Computed values

With LAK ΔSCF on r²SCAN geometries, we obtain for an In atom (neighbours O at 2.06, 2.07, 2.09, 2.19 and 2.23 Å; nearest metal Zn at 3.00 Å) in amorphous InGaZnO4 (cooled at 3 K/ps) (defect-free, quenched sample 2) (remark: not checked against measurements; a learned potential made the glass) an In 3d XPS binding energy shift vs. the mean over In atoms in the defect-free film of -0.07 eV.